DFT results

Calculations on In₄Ga₃As₃Sb₄ (Cm, No. 8) (1.5 GPa) with DFT (r2SCAN) yield a lattice constant a of 18.93 Å, a lattice constant b of 4.334 Å, a lattice constant c of 10.59 Å, a density of 5.699 g/cm³ and a mean distance to the nearest neighbour of 2.582 Å.
With DFT (PBEsol), we obtain for Hf₃V₂N₅ (R-3m, No. 166) (ε_biax = +3% in the (0001) plane) a volume of 10.6 Å³ per atom.
Calculations on SiGe (Imm2, No. 44) with GFN1-xTB (tight binding) (remark: doubtful: the gap is so narrow that the bands may be inverted) yield an electron effective mass of 0.26 electron masses.
Calculations on Ga₃AlO₆ (Cm, No. 8) with DFT (PBEsol) yield a hole mass (harmonic mean over directions) of 4.178 m_e.
With DFT (r2SCAN), we obtain for Sn5Ge7 (C2) a shortest distance from Sn to its first shell of neighbours of 2.669 Å and a longest distance from Sn to its first shell of neighbours of 2.881 Å.
With PET-OMAD-S (machine-learned potential), we obtain for a 2D slab of In₂SeS a mean in-plane Young's modulus of the sheet of 48.17 N/m.
Calculations on Y₅Sb₃ (P6₃/mcm, No. 193) (under uniaxial strain of +2% in the [1-100] direction, other dimensions fixed) with PET-MAD-S 1.6 (machine-learned potential) yield an energy relative to the unstrained cell of 4.202 meV/atom and a uniaxial stress, positive in tension of 2.404 GPa.
With DFT (PBEsol), we obtain for CuZn₂GaS₄ (I-42m, No. 121) (+1% uniaxial deformation along [001]) an electron effective mass of 0.15 electron masses.
Calculations on a 2D slab of SnSe₂ (stannic selenide) with DFT (r2SCAN) (remark: without LO-TO splitting) yield a highest zone-center phonon of 262 cm⁻¹.
Calculations on a sheet of SnPtS2Te2 with DFT (PBE) (remark: doubtful) yield an electron affinity of 4.28 eV.
Calculations on MgCdPb₂O₄ (P4mm, No. 99) (2 GPa) with rev-vdW-DF2 yield a change in volume of -7.322 %.
With PET-OMat-S+D3(BJ) (machine-learned potential), we obtain for MgZn₃O₄ (P3m1, No. 156) (ε_biax = -1.2% in the (0001) plane) an energy relative to the unstrained cell of 2.324 meV/atom and a mean in-plane stress, positive in tension of -2.621 GPa.
With DFT (r2SCAN), we obtain for Al₃NP₂ (P3m1, No. 156) an elastic Debye temperature of 599.2 K.
With MS2, we obtain for RbFeTe₂ (C2/c, No. 15) (remark: doubtful: it includes the strain energy of another functional's geometry) a formation energy of -0.49 eV per atom.
Calculations on SnTiMoSe₆ (Cm, No. 8) with LAK (remark: doubtful: it includes the strain energy of another functional's geometry) yield a formation energy of -0.55 eV per atom.
Calculations on Ta₄Cr₃Mn₅ (P-6m2, No. 187) with DFT (PBE) yield a volume of 13.5 Å³ per atom.
With DFT (PBEsol), we obtain for Nb₃VS₈ (Pmm2, No. 25) (remark: doubtful: it includes the strain energy of another functional's geometry) a formation energy of -1.10 eV per atom.
With DFT (PBEsol), we obtain for Cu₂MnTiS₄ (I-42m, No. 121) (remark: not the ground state; doubtful) a hole mass (harmonic mean over directions) of 0.508 m_e.
Calculations on Na2CaOF2 (P4/mmm) with GW (G₀W₀@PBEsol) yield a computed smallest direct gap of 4.664 eV.
Calculations on ScInN₂ (P-3m1, No. 164) (-2.4% uniaxial deformation along [0001]) with DFT (PBE) yield a computed smallest direct gap of 1.253 eV.
With optB86b-vdW, we obtain for TaCrN₂ (P4/mmm, No. 123) a density of states within about 0.2 eV of the Fermi level of 0.444 states/eV per atom, a mean Fermi velocity of 6.218 10⁵ m/s, a spin polarisation near the Fermi level of 3.95 % and a largest spin moment on one atom of 2.401 μB.
Calculations on Co3PbN (Pm-3m) with WC yield a computed band gap of 0.00 eV.
Calculations on TaWMo₂S₈ (Pmm2, No. 25) (+2.4% uniaxial deformation along [100]) with PBE+D3(BJ) yield a volume of 17.9 Å³ per atom.
With PBE+D3(BJ), we obtain for TiSSe (P-3m1, No. 164) a density of states within about 0.2 eV of the Fermi level of 0.277 states/eV per atom.